Calculated properties

Q: What does r2SCAN+D3(BJ) give for In2GaAlN4 in P3m1 (remark: doubtful: it includes the strain energy of another functional's geometry)?
A: The E_f is -0.58 eV/atom.

Task: estimate the SevenNet-l3i5 (machine-learned potential) result for PdAg2Sn in Fm-3m.
Answer: V/N 18.3 Å³ per atom

Q: What does rev-vdW-DF2 give for WNbSe3Te in P3m1?
A: The crystal density is 7.946 g/cm³, the mean distance to the closest neighbouring atom is 2.610 Å, the unit cell dimension a is 3.436 Å, the c lattice constant is 13.11 Å and the avg. NN distance at the Nb site (6 neighbors) is 2.604 Å.

Task: estimate the PET-MAD-S 1.6 (machine-learned potential) result for LuAlTa2Se8 in Cm.
Answer: wavenumber of the lowest-lying optical phonon at the Brillouin zone centre (negative if imaginary) 40.03 cm⁻¹

Q: What does PBE+U give for cubic CaVO3 (at p = 3 GPa)?
A: The DOS within ~0.2 eV of EF is 0.265 states/eV per atom and the spin polarisation of the electronic states near the Fermi level is 100 %.

Q: What does HSE06 give for ZrSnS4 in P-3m1?
A: The theoretical energy band gap is 1.76 eV.

Q: What does GFN1-xTB (tight binding) give for Si7Ge4Sn3 in Cm?
A: The Debye temperature from elastic wave velocities is 328.0 K.

Q: What does MACE-MPA-0 (machine-learned potential) give for YFeBC in P4mm (remark: without LO-TO splitting)?
A: The highest Γ-point phonon frequency is 1067 cm⁻¹.